Computed values

With DFT (LDA), we obtain for Al substituting for Si in BaIr4Si4 (space group I4/m) (1 in 12) (remark: doubtful: it includes the strain energy of another functional's geometry) a substitution energy of 0.17 eV. Calculations on W substituting for Ir in Nb3Ir (space group Pm-3n) (1 in 8) with optB88-vdW (remark: doubtful: it includes the strain energy of another functional's geometry) yield a substitution energy of 1.55 eV. Calculations on W substituting for Mo (next to 2 Mo, 5 Se and 1 Te) in Mo2Se3Te (space group Pm) (1 in 8) with HSE06+D3(BJ) yield a substitution energy of 0.36 eV. With DFT-PBEsol, we obtain for Ga<sub>Sn</sub> (site 2 of 3) in ordered Sn<sub>0.1875</sub>Si<sub>0.8125</sub> (space group Pm) (1-in-6 replacement) a substitution energy of -0.32 eV. With BEEF-vdW, we obtain for Mg<sub>Ga</sub> in SC16 gallium(III) arsenide (1-in-16 replacement) (remark: doubtful: it includes the strain energy of another functional's geometry) a substitution energy of -0.13 eV. With r²SCAN+rVV10, we obtain for N substituting for C in Ti3TaC (space group C2/m) (1 in 6) a substitution energy of -2.26 eV. Calculations on Ge<sub>Ga</sub> (site 1 of 4) in ordered In<sub>0.375</sub>Ga<sub>0.625</sub>P (space group Fmm2) (1-in-10 replacement) with DFT (LDA) (remark: doubtful: it includes the strain energy of another functional's geometry) yield a substitution energy of 1.44 eV. With DFT (LDA), we obtain for P substituting for S (site 6 of 6) in Cd4Hg3S6Se (space group P1) (1 in 12) (remark: doubtful: it includes the strain energy of another functional's geometry) a substitution energy of 1.86 eV. Calculations on Si<sub>Ge</sub> (site 4 of 4) in Y<sub>3</sub>Fe<sub>2</sub>Ge<sub>7</sub> (space group P2/m) (1-in-14 replacement) with DFT-HSE06 yield a substitution energy of -0.21 eV. With N12, we obtain for Ti<sub>Nb</sub> (6-fold site) in LuAlNb<sub>2</sub>O<sub>8</sub> (space group P1) (1-in-6 replacement) (remark: doubtful: it includes the strain energy of another functional's geometry) a substitution energy of 2.02 eV. With DFT (LDA), we obtain for Pb substituting for Ti in TiO2-II (space group Pbcn) (1 in 8) (remark: doubtful: it includes the strain energy of another functional's geometry) a substitution energy of 7.29 eV. With PET-OMat-S (machine-learned potential), we obtain for Rb substituting for Ba in BaPtZn (space group P63/mmc) (1 in 8) a substitution energy of 1.39 eV. With PET-OMat-S (machine-learned potential), we obtain for Cd<sub>Zn</sub> in CaZnTeO<sub>5</sub> (space group C2/c) (1-in-4 replacement) a substitution energy of 1.32 eV. Calculations on Pt<sub>Au</sub> in BaAu<sub>4</sub>Bi (space group F-43m) (1-in-16 replacement) with DFT-PBEsol yield a substitution energy of 0.23 eV. Calculations on Cd<sub>Cu</sub> in KCuS (space group Pnma) (1-in-8 replacement) with r²SCAN+rVV10 (remark: doubtful: it includes the strain energy of another functional's geometry) yield a substitution energy of 1.28 eV. With DFT-HSE06, we obtain for Bi<sub>Mg</sub> in rock-salt magnesium selenide (space group Fm-3m) (1-in-16 replacement) (remark: doubtful: it includes the strain energy of another functional's geometry) a substitution energy of 4.32 eV. With DFT-PBEsol, we obtain for Bi substituting for Sb (site 1 of 2) in Y8Sb3Te4 (space group C2/m) (1 in 6) a substitution energy of 0.64 eV. With vdW-DF-C09, we obtain for F<sub>O</sub> (site 2 of 3) in Ni<sub>3</sub>V<sub>2</sub>O<sub>8</sub> (nickel orthovanadate) (space group Cmce) (1-in-16 replacement) (remark: doubtful: it includes the strain energy of another functional's geometry) a substitution energy of -0.07 eV. With r²SCAN+rVV10, we obtain for Se<sub>O</sub> (next to 2 Cu) in Sr<sub>2</sub>CuO<sub>3</sub> (distrontium cuprate) (space group Immm) (1-in-15 replacement) (remark: doubtful: it includes the strain energy of another functional's geometry) a substitution energy of 4.20 eV. With DFT-PBEsol, we obtain for Fe<sub>Pd</sub> in CsCl-type PdIn (1-in-16 replacement) a substitution energy of 1.67 eV. With DFT-PBEsol, we obtain for Si substituting for In (next to 1 In and 3 S) in In3GaSeS3 (space group Pm) (1 in 12) (remark: doubtful: it relaxed to a cell whose proportions differ from the given one's by over 8%) a substitution energy of 1.00 eV. With r²SCAN+rVV10, we obtain for P at the S position (site 4 of 4) in ReS8VW2 (space group Pmm2, No. 25) (sublattice concentration 1/16) a substitution energy of 1.81 eV. Calculations on Sn substituting for Si in CaLaGaSi (space group Amm2) (1 in 7) with DFT (LDA) (remark: doubtful: it includes the strain energy of another functional's geometry) yield a substitution energy of -0.05 eV. With BEEF-vdW, we obtain for Au<sub>Pd</sub> (site 2 of 3) in La<sub>2</sub>Pd<sub>4</sub>BiSb<sub>3</sub> (space group P-4m2) (1-in-16 replacement) (remark: doubtful: it includes the strain energy of another functional's geometry) a substitution energy of 0.72 eV.